DFT results

Task: estimate the HSE result for a substitutional Mg impurity neighboring an interstitial H atom (Mg_C–Hᵢ) in diamond (carbon) (net spin 2 μB at charge +1 and 1 μB at charge 0).
Answer: trap level Et − Ev (+/0) 1.18 eV and trap depth Ec − Et (+/0) 4.12 eV

Q: What does r²SCAN give for an O atom (bonded to 3 In and 1 Zn; 3.24 Å from the defect) at interstitial H (charge -1; as a hydroxyl; nearest metals Zn at 2.5 Å, Ga at 2.7 Å, In at 2.7 Å, Zn at 2.7 Å and In at 2.9 Å) in amorphous In-Ga-Zn oxide (In:Ga:Zn = 3:1:1) (remark: such values missed their lab check; a learned potential made the glass; it may ionize in a larger cell; metals trap two of the electrons, and in HSE06 such forms are almost never as stable as charge +1)?
A: The ¹⁷O quadrupolar coupling constant C_Q is -3.49 MHz and the asymmetry ηQ of the quadrupole coupling tensor is 0.44.

Task: estimate the GGA-PBEsol result for Zn at the Σ11(113)[11̄0] STGB in bcc Mo (1.01 solute atoms per nm²) (remark: the same calculation in r2SCAN missed its lab check).
Answer: segregation energy at the most favorable segregation site, referenced to the lowest-energy bulk Mo site (negative means segregation is favorable) -0.58 eV

Task: estimate the ωB97M-V/SMD//B3LYP-D4 result for H₂F₃⁻ attack on a Si(OSiH₃)₂(OH)-OH cluster representing SiO₂ with Si–O bond rupture in aqueous medium (3 further explicit waters, etchant at 1 mol/L, associative path) (remark: this method missed its lab check).
Answer: electronic part (gas phase) of the Gibbs activation barrier at 25 °C -89.8 kJ/mol, continuum solvation contribution to ΔG‡ at 25 °C 62.7 kJ/mol, ΔZPE term of the free-energy barrier ΔG‡ at 25 °C 13.6 kJ/mol, thermal correction to ΔH‡ at 25 °C (ZPE not included) -1.5 kJ/mol and entropic contribution (−TΔS‡) to the Gibbs free energy of activation at 25 °C 61.3 kJ/mol

Task: estimate the LAK on r2SCAN geometries result for an O atom (bonded to 2 In, 1 Ga and 1 Zn; 3.42 Å from the defect) at an O vacancy (charge 0; the missing O was bonded to 2 In, 1 Ga and 1 Zn; nearest metals In at 1.7 Å, Ga at 1.8 Å, Zn at 2.2 Å, In at 2.4 Å and In at 3.4 Å) in amorphous In-Ga-Zn oxide (In:Ga:Zn = 3:2:1) (remark: such values missed their lab check; a learned potential made the glass).
Answer: ¹⁷O quadrupolar coupling constant C_Q 1.37 MHz

Task: estimate the optB86b-vdW on r2SCAN geometries result for Ca substituting for Al (Ca_Al) in RhAl (rhodium aluminide) (No. 221) (rich limits set by the pure elements or spontaneous vacancies, ignoring other compounds) (remark: not checked against measurements).
Answer: dissolution energy of Ca from bulk Ca (Rh-rich) -0.26 eV and dissolution energy of Ca from bulk Ca (Al-rich) 1.47 eV

Q: What does ωB97M-V//ωB97X-D3(BJ) give for gaseous ScH(OiPr) (name: hydrido(isopropoxo)scandium) (remark: not checked against measurements)?
A: The adiabatic EA is 0.63 eV.

Q: What does RPBE at r2SCAN's lattice give for a C interstitial neighboring an interstitial O atom (Cᵢ–Oᵢ) in 4H-carborundum (4H polytype, charge -1, Cs symmetry, local vibrational mode: the 3rd highest of 5 found about its light atoms, shared by the defect's C and O) (remark: may lie within the host's longitudinal optical band)?
A: The vibrational frequency in the harmonic approximation is 1006 cm-1.

Task: estimate the r2SCAN+rVV10 result for the band of the symmetric Mo-Cl stretch of Cl bonded to Mo (mixed with the motion of the slab's own bonds; skeletal bend at Mo bonded to three Cl and two O; one mode per cell) at the reacting site after the step O-MoCl4* + H2O → O-MoCl3(OH)* + HCl (earlier: MoCl5 binds at O-H and loses Cl as HCl) on hydroxylated alpha-Al₂O₃ (0001) carrying 15.3 × 10¹⁴ bridging OH/cm² (1.4 nm² cell) (remark: the product may have lower forms; less sure, as it couples to atoms that were held).
Answer: band composition (share of the assigned motion) 49 %

Q: What does HSE06 ΔSCF on r2SCAN+rVV10 geometries give for a surface Zr atom (bonded to 6 O, and to Br of the adsorbate; 1.3 Å below the adsorbate-free surface's top heavy atom; one of 3 alike) beside reacted SiBr4 (split into Br3Si (on O and Zr) and Br (on Zr)) on bare monoclinic-phase ZrO₂ (1̄11) substrate (coverage 0.75 per nm²) (remark: its lab check passed, but had no case like this; its calibration, in a metal, may not carry over; other products may be lower; less sure for a transition metal in a compound)?
A: The EB(Zr 3d5/2) (adsorbate-free surface E_vac = 0, calibrated to one experimental line) is 186.73 eV.

Q: What does r2SCAN-D4//ωB97X-D3(BJ) give for IrCl(CO)₃ + SiH₂Cl₂ → IrH(CO)₃ + SiHCl₃ (gas-phase ligand exchange) (remark: not checked against measurements)?
A: The singlet TS enthalpy at 298 K with respect to the isolated reactants (step 1 of 2) is 9.6 kJ/mol.

Task: estimate the ωB97M-V//r2SCAN+rVV10 result for dicobalt hexacarbonyl tert-butylacetylene adsorbed on chlorinated rutile TiO2(110), with 2.6 terminal Cl and 2.6 bridging Cl per nm² (coverage 0.44 per nm², intact) (remark: not checked against measurements; depends on the slab's thickness).
Answer: adsorption energy, defined as E(adsorbate/surface) − E(surface) − E(free adsorbate) -1.54 eV

Task: estimate the ωB97X-D3(BJ) result for the protolytic elimination of HBr from Ta(NH₂)Br₄ + NH₃ to form Ta(NH₂)₂Br₃ in the gas phase.
Answer: bond length r(Ta–Br) (reactant 1, reacting bond) 2.47 Å, Ta–Br Mayer bond order in the first reactant (reacting bond) 1.08, atomic charge of Ta in the first reactant from Hirshfeld population analysis 0.55 e, internuclear distance of the reacting H–N bond in the second reactant 1.01 Å and Mayer's bond order for the reacting hydrogen-nitrogen bond in the second-listed reactant 1.00

Task: estimate the HSE result for an O vacancy near the interface of SiO2 on the polar faces of Al0.25Ga0.75N (3.6 Å into the amorphous SiO2 from interface 1, the metal face, (0001), of Al0.25Ga0.75N against SiO2, at a site bonded to 2 Si) (remark: one site in one model).
Answer: total spin magnetic moment (q = +2) 0.00 μ_B and R_min(Si-Si) across the vacancy (charge +2) 5.40 Å

Q: What does HSE06 on r2SCAN geometries give for an In atom (bonded to 6 O at 2.08 to 2.61 Å) in amorphous ternary oxide containing indium and zinc in a mole ratio of 1 to 2 (defect-free, quenched sample 3) (remark: such values missed their lab check, which had only other elements; a learned potential made the glass; the sign means little, as η is near 1)?
A: The C_Q (e²qQ/h) of ¹¹⁵In is 142 MHz.

Q: What does HSE06 on r2SCAN geometries give for an O atom (bonded to 2 In and 2 Zn; 3.02 Å from the defect) at interstitial H (charge +1; as a hydroxyl; nearest metals Zn at 2.5 Å, Zn at 2.5 Å, In at 2.7 Å, In at 2.7 Å and In at 2.8 Å) in amorphous In-Zn oxide (In:Zn = 5:1) (remark: such values missed their lab check; a learned potential made the glass; the sign means little, as η is near 1)?
A: The ¹⁷O quadrupolar coupling constant C_Q is -2.10 MHz.

Task: estimate the r2SCAN+rVV10 with HSE06 band edges result for B substituting for Te (B_Te) in BiSbTe₃ (No. 10) (an ordered alloy, on the 2n site with 1 Sb + 2 Bi neighbours at a mean 3.04 Å, in the growth that favours it most, with chemical potentials relative to the elements of 0 eV for B and -0.22 eV for Te) (remark: an unsure finite-size correction; not checked against measurements).
Answer: charge-state -1 formation energy (EF at the VB maximum) 3.67 eV, charge-state -2 formation energy (EF at the VB maximum) 4.13 eV, charge-state -3 formation energy (EF at the VB maximum) 4.57 eV and formation energy ΔEf with the Fermi level at the center of the bandgap 3.37 eV

Q: What does collision-limit rate theory on ωB97M-V//ωB97X-D3(BJ) give for the gas-phase protolysis Ni(acac)2 + (CH3)3CNH2 → Ni((CH3)3CNH)(acac) + Hacac (Hacac: acetylacetone (enol), acac: acetylacetonate) (remark: this method missed its lab check on rates; no saddle was found, and the real rate may be far lower; a ground state's spin is unsure)?
A: The log10 of an upper limit on the rate constant (cm³ molecule⁻¹ s⁻¹) at 100 °C in the high-pressure limit is -25.8, the log10 of an upper limit on the rate constant (cm³ molecule⁻¹ s⁻¹) at 200 °C in the high-pressure limit is -22.2, the log10 of an upper limit on the rate constant (cm³ molecule⁻¹ s⁻¹) at 300 °C in the high-pressure limit is -19.9 and the log10 of an upper limit on the rate constant (cm³ molecule⁻¹ s⁻¹) at 400 °C in the high-pressure limit is -18.3.

Task: estimate the r2SCAN+rVV10 result for a C atom (in C3H9Si; bonded to 3 H and Si, and to Y of the surface) of reacted SiMe3Cl (split into C3H9Si (on O and Y) and Cl (on Y)) on clean bixbyite Y₂O₃(111) surface (coverage 0.52 per nm²) (remark: other products may be lower).
Answer: minimum C–H bond length 1.09 Å, longest C–H bond 1.10 Å, C-Si bond distance 1.90 Å, distance from adsorbate C to the bonded surface Y atom 2.99 Å and z coordinate relative to the highest non-hydrogen atom of the slab without adsorbate 2.0 Å

Q: What does harmonic transition-state theory on RPBE//rev-vdW-DF2 give for the reaction Si2H6* → 2 SiH3* on Ni/Si-terminated NiSi(111) precovered with 1.9 (EtCp) per nm² (1.54 nm² cell) (remark: the barrier may be far too high, as the top wasn't joined to the reactant; no saddle, as the path falls straight to the products)?
A: The base-10 logarithm of the per-site reverse rate constant in s⁻¹ at 300 °C and unit coverages is -8.3.

Task: estimate the r2SCAN+rVV10 result for amorphous Si2N2O with 1.7 NH2, 3.4 OH and 3.4 NH per nm², after adsorbing 5.1 HCl per nm² (1.18 nm² cell) (remark: a rebuilt layer, which a real surface needn't reach; from a provisional projection; one patch of a glass that a learned potential made; the starting surface has a lower form).
Answer: ICOHP(H-N), mean for added H bonded to 1 N -8.35 eV and mean ICOBI per H–N bond, added H with 1 N neighbors 0.78

Task: estimate the r2SCAN+rVV10//rev-vdW-DF2 result for the N₂O* → N₂* + O* step on the (0001) facet of Ru precovered with 2.9 TMM per nm² (1.02 nm² cell, tmm: trimethylenemethane) (remark: the same calculation in rev-vdW-DF2 missed its lab check on clean surfaces' barriers; the saddle has no imaginary mode on a rigid slab; the saddle is mainly another motion than the bond's breaking).
Answer: barrier height from the adsorbed reactant to the transition state 0.28 eV, Ea of the reverse step, with the products adsorbed apart as the reference 2.96 eV, transition-state level on the energy profile, with the gas-phase reactant as zero -1.03 eV and transition-state destabilisation relative to the clean surface, both energies referenced to the gas (positive = less stable) 0.41 eV

Task: estimate the PBEsol on r2SCAN geometries result for a single Ti interstitial in amorphous SiOₓ, x = 1.5 (charge +2, Fermi level at mid-gap, mean over cells' lowest sites) (remark: not checked against measurements; the glass is a bond-switching model; the glass settled further in some cells).
Answer: solution energy with respect to elemental bulk Ti 3.21 eV and solution energy relative to an isolated Ti atom -2.61 eV

Task: estimate the HSE06 ΔSCF on r2SCAN+rVV10 geometries result for a surface Hf atom (bonded to 7 O, and to F of the adsorbate; 3.8 Å below the adsorbate-free surface's top heavy atom) beside intact adsorbed F2 on a-HfO₂ with F coverage of 6.7 nm⁻² (coverage 0.84 per nm²) (remark: its lab check passed, but had no case like this; one small patch, and a learned potential made the glass; the surface is metastable, as it has a lower form; partly dissociated, with a bond stretched by over 18%; its calibration, in a metal, may not carry over; at best metastable, as a reacted form is lower; less sure for a transition metal in a compound).
Answer: EB(Hf 4f7/2) (adsorbate-free surface E_vac = 0, calibrated to one experimental line) 22.52 eV

Task: estimate the r2SCAN+rVV10 result for the band of the antisymmetric deformation of CH3 bonded to Si (6 modes per cell) at the reacting site before the step O-SiMe3* + SiH2(NEt2)2 → O-SiH2(NEt2)* + SiMe3(NEt2) (earlier: SiMe3(NMe2) binds at O-H and loses NMe2 as HNMe2) on SiO₂(101) (α-cristobalite, 4.9 single silanols/nm²) (1.6 nm² cell) (remark: such values missed their lab check in r2SCAN+rVV10).
Answer: ω_harm (intensity-weighted mean) 1455 cm-1 and harmonic wavenumber with deuterium substituted for hydrogen 1049 cm-1

Q: What does PBE0-D3(BJ)//ωB97X-D3(BJ) give for the protolytic elimination of CH₄ from SiH₂(CH₃)₂ + H₂ to form SiH₃CH₃ in the gas phase?
A: The ΔH of reaction at 298 K is -14.7 kJ/mol.

Q: What does optB88-vdW//rev-vdW-DF2 give for the reaction Ni(CH2CHCH2)(Cp)* → Ni(cyclo[CCHCHCHCH])(CH2CHCH2)* + H* on Ni-terminated δ-Ni2Si(100) (axes b < a < c) precovered with 5.7 CH3 per nm² (1.05 nm² cell) (remark: the same calculation in rev-vdW-DF2 missed its lab check on clean surfaces' barriers; the layer rearranges into a higher form than its reference, and a lower one may exist; the barrier may be too low, as DFT didn't follow the whole path)?
A: The barrier height from the adsorbed reactant to the transition state is 0.56 eV.

Task: estimate the harmonic transition-state theory on rev-vdW-DF2 result for the reaction Al(Me-amd)Cl* → AlCl* + Me-amd* on Al-terminated NiAl(100) (Me-amd: N,N'-dimethylacetamidinate) (remark: this method missed its lab check on barriers).
Answer: log10 k_fwd (s⁻¹) at 200 °C 6.6, log10 k_fwd (s⁻¹) at 300 °C 7.9 and log10 k_fwd (s⁻¹) at 400 °C 8.8

Q: What does PBEsol on HSE06 geometries give for Be substituting for Al neighboring an interstitial H atom (Be_Al–Hᵢ) in wurtzite aluminium nitride (No. 186) (charge -1, spin 1/2, about Cs symmetry, nucleus: N with 1 Be at 1.86 Å, 3 Al at 1.87 to 1.91 Å and 1 H at 2.01 Å, 2.01 Å from the atom with the most spin, mean of 2 alike) (remark: this charge is never the stable one)?
A: The isotropic hyperfine parameter A_iso of ¹⁴N is 16.8 MHz, the axial part b of the ¹⁴N hyperfine interaction (A∥ = a_iso + 2b) is 4.41 MHz, the e²Qq/h (¹⁴N) is 0.35 MHz and the N↑ − N↓ in the atom's Voronoi cell is 0.086 electrons.

Task: estimate the rev-vdW-DF2 result for the band of the symmetric N-H stretch of weakly hydrogen-bonded NH2 bonded to Si (2 modes per cell) at the reacting site after the step N-MoF5* + NH3 → N-MoF4(NH2)* + HF (earlier: MoF6 binds at N-H and loses F as HF; one surface proton had also moved) on β-Si₃N₄(0001) with NH₂ and NH coverages of 6.0 and 6.0 nm⁻² (1.5 nm² cell) (remark: the product may have lower forms).
Answer: average length of the stretching bonds 1.021 Å

Q: What does r2SCAN with HSE06 band edges give for Nb substituting for Al (Nb_Al) in InAl₃P₄ (No. 215) (an ordered alloy) (remark: less sure for a partly filled d or f shell; a charge may not be stable; the host's gap may be too narrow)?
A: The trap level Et − Ev (0/-) is 2.38 eV and the trap depth Ec − Et (0/-) is 0.02 eV.

Q: What does r²SCAN give for Pca2₁ Hf₀.₅Zr₀.₅O₂ with 6.25% Ca on cation sites, compensated by vacancies on 3.12% of O sites (clamped to the polar phase's (001) plane at -2% biaxial strain, in its own lowest orientation, one quasi-random Hf15Zr15Ca2O62 cell) (remark: not checked against measurements)?
A: The relative energy with respect to the ferroelectric Pca2_1 film is -24.1 meV per formula unit.